Calculated properties

Within r2SCAN meta-GGA, Re$_3$TcC$_2$ in #194 (rich: C) is found to have a surface energy of the most stable facet and termination in the C-rich limit of 3.63 J/m².